Calculated properties

According to AM05, orthorhombic Ti3TaNb2Mn3Ru3 (Cmm2) (remark: doubtful: it includes the strain energy of another functional's geometry) has an excess enthalpy over a mechanical mixture of P4mm TiNbMnRu and P4mm TiTaMnRu of 0.495 meV atom⁻¹.